{"formula": "Li6FeO4", "sg": "P42/nmc", "xc": "r²SCAN+U", "energy above hull (E_hull) [meV/atom]": 37, "mass density [g/cc]": 2.70}
{"formula": "RbMo3Se3", "sg": "P63/m", "xc": "r2SCAN", "Mo 4d projected DOS at the Fermi level (states/eV per Mo atom)": 0.020, "Se 4p projected DOS at the Fermi level (states/eV per Se atom)": 0.003}
{"formula": "Ba2ThTcO6", "sg": "Fm-3m", "xc": "r2SCAN", "DOS effective mass md* of the conduction band [mₑ]": 2.1, "300 K effective density of conduction-band states NC [per cm³]": 7.5e+19, "energy separation to the next conduction band of the same spin [eV]": 0.49, "valence-band hole effective mass [mₑ]": 1.8, "density of states effective mass of holes [mₑ]": 3.0, "hole effective density of states (Nv) at 300 K [per cm³]": 1.3e+20}
{"formula": "KAgPuCl6", "sg": "P-31c", "xc": "r²SCAN+U", "average net Bader charge per K atom [e]": 0.89, "average net Bader charge per Ag atom [e]": 0.65, "average net Bader charge per Pu atom [e]": 2.31, "average net Bader charge per Cl atom [e]": -0.64}
{"formula": "LaPd3P2", "sg": "C2/m", "xc": "r2SCAN", "ΔHf [eV per atom]": -1.00}
{"formula": "SrEuTiO4", "sg": "I4mm", "xc": "r²SCAN shifted to the HSE06 gap", "theoretical offset of the absorption onset above the band gap [eV]": 0.14, "direct absorption edge (α = 10 μm⁻¹) [eV]": 0.89, "direct absorption coefficient at 589 nm [per μm]": 8.1, "ideal solar cell efficiency for a 0.5 μm thick absorber with direct absorption only [%]": 19.7}
{"formula": "C4H9NO3", "sg": "P212121", "xc": "r²SCAN+rVV10", "C 2p orbital occupancy per atom": 2.6, "carbon 2p band centre (filled states only, valence band top at zero) [eV]": -5.02, "H 1s orbital occupancy per atom": 0.6, "hydrogen 1s band centre (filled states only, valence band top at zero) [eV]": -5.66, "O 2p orbital occupancy per atom": 4.7, "oxygen 2p band centre (filled states only, valence band top at zero) [eV]": -3.03}
{"formula": "Bi2Cu(SeO3)4", "sg": "P21/c", "xc": "r2SCAN", "ΔHf [eV per atom]": -0.99}
{"formula": "ScIr2Zn", "sg": "P4/mmm", "xc": "r2SCAN", "theoretical band gap including spin-orbit coupling [eV]": 0.00}
{"formula": "TiVO4", "sg": "P21/c", "xc": "r²SCAN+U", "C44 [GPa]": 168, "C55 [GPa]": 105, "C66 [GPa]": 210, "C15 [GPa]": 37.8, "C25 [GPa]": -13.1, "C35 [GPa]": 9.5}
{"formula": "Be2(AsO4)(OH)·2H2O", "sg": "P21/c", "xc": "r²SCAN+rVV10 shifted to the HSE06 gap", "direct absorption edge (α = 1 μm⁻¹) [eV]": 7.26, "theoretical offset of the absorption onset above the band gap [eV]": 0.51, "direct absorption edge (α = 10 μm⁻¹) [eV]": 7.74, "direct absorption coefficient at 589 nm [per μm]": 0.00, "ideal solar cell efficiency for a 0.5 μm thick absorber with direct absorption only [%]": 0.0}
{"formula": "Fr2LiAlBi2", "sg": "Ibam", "xc": "r²SCAN+rVV10", "energy above hull (E_hull) [meV/atom]": 0.0, "mass density [g/cc]": 6.68, "formation enthalpy with spin-orbit coupling [eV per atom]": -0.498}
{"formula": "RbBiZnS3", "sg": "P21/m", "xc": "HSE06", "theoretical minimum direct band gap [eV]": 2.99, "theoretical band gap including spin-orbit coupling [eV]": 2.08, "theoretical minimum vertical band gap in the presence of SOC [eV]": 2.25}
{"formula": "CaLaY4", "sg": "C2/m", "xc": "r2SCAN", "minimum Y–Y interatomic distance [angstrom]": 3.54, "minimum Ca–Ca interatomic distance [angstrom]": 3.70, "minimum La–La interatomic distance [angstrom]": 3.70}
{"formula": "Sr4Bi2O", "sg": "I4/mmm", "xc": "r²SCAN+rVV10", "hole eff. mass (ab plane) [mₑ]": 0.30, "hole effective mass along the c axis [mₑ]": 1.3}
{"formula": "V2SiTe4", "sg": "P21/c", "xc": "r²SCAN+rVV10", "magnetic moment [μB/atom]": 0.00}
{"formula": "CoTe2O5", "sg": "Pnma", "xc": "r²SCAN+U", "hole effective mass along [100] [mₑ]": 2.3, "hole effective mass along [010] [mₑ]": 5.0, "hole effective mass along the c axis [mₑ]": 6.8}
{"formula": "ScZrCS", "sg": "P63mc", "xc": "r2SCAN", "EFG Vzz (Sc) [×10²¹ V/m²]": 0.20, "η of the EFG at Sc": 0.00, "Sc quadrupolar coupling constant CQ (absolute value) [MHz]": 1.05, "highest Sc NQR frequency [MHz]": 0.224, "EFG Vzz (Zr) [×10²¹ V/m²]": 0.06, "η of the EFG at Zr": 0.00}
{"formula": "Sc2VTe4", "sg": "Cm", "xc": "r²SCAN+rVV10", "C11 [GPa]": 94.2, "C12 [GPa]": 26.3, "C13 [GPa]": 29.5, "C22 [GPa]": 89.9, "C23 [GPa]": 31.4, "C33 [GPa]": 94.1}
{"formula": "BaPd2SnAs", "sg": "P4/nmm", "case": "119Sn nuclear gamma resonance (NGR) spectrum", "xc": "r2SCAN", "Sn isomer shift δ (vs. CaSnO3 or SnO2) [mm/s]": 1.95, "tin quadrupole splitting Δ [mm/s]": 1.21, "EFG Vzz (Sn) [×10²¹ V/m²]": -14.6, "η of the EFG at Sn": 0.00}
{"formula": "TbZn12", "sg": "I4/mmm", "xc": "r2SCAN", "ΔHf [eV per atom]": -0.22}
{"formula": "Zr(BH4)4", "sg": "P-43m", "xc": "r²SCAN+rVV10", "minimum boron–hydrogen bond distance d_min [angstrom]": 1.19, "minimum zirconium–hydrogen bond distance d_min [angstrom]": 2.14}
{"formula": "La5Sn", "sg": "Cmmm", "xc": "r2SCAN", "magnetization [T]": 0.021, "spin polarization ratio at the Fermi level [%]": -2}
{"formula": "Ca2PtO4", "sg": "Imma", "xc": "HSE06", "theoretical band gap [eV]": 2.72}